Simulation summary

DD-PBE0 on HSE06 geometries predicts that the oxygen–oxygen complex (OC–OC) in 4H-CSi (space group P6₃mc, no. 186) (4H polytype, charge +1, spin 1/2, on the hexagonal site of C and the hexagonal site of C, about C1 symmetry, nucleus: Si with 3 C at 1.87 to 1.88 Å, with the most spin) (remark: this charge is never the stable one) has a Voronoi spin population of the atom of 0.369 electrons. DD-PBE0 on HSE06 geometries gives interstitial H next to interstitial O in diamond cubic Si (space group Fd-3m) (charge 0, spin 1/2, about Cs symmetry, nucleus: Si with 1 H at 1.72 Å and 3 Si at 2.32 Å, with the most spin) (remark: this charge is never the stable one; probably depends on the cell's size) a Voronoi spin population of the atom of 0.176 electrons. DD-PBE0 on HSE06 geometries gives the carbon–carbon complex (CN–CSi) in beta-N₄Si₃ (space group P6₃/m, no. 176) (charge 0, spin 1/2, on the N site with 3 Si at a mean 1.73 Å, about Cs symmetry, nucleus: Si with 3 N at 1.72 to 1.75 Å and 1 C at 1.86 Å, 1.86 Å from the atom with the most spin) a Voronoi spin population of the atom of 0.018 electrons. DD-PBE0 on HSE06 geometries gives the oxygen–oxygen complex (Oᵢ–Oᵢ) in ordered Hf₀.₅Zr₀.₅O₂ (space group Pc, no. 7) (polar orthorhombic phase, Hf and Zr in alternate (001) planes, charge +1, spin 1/2, about C1 symmetry, nucleus: Hf with 8 O at 2.05 to 2.36 Å, 2.19 Å from the atom with the most spin) (remark: this charge is never the stable one) a Voronoi spin population of the atom of -0.008 electrons.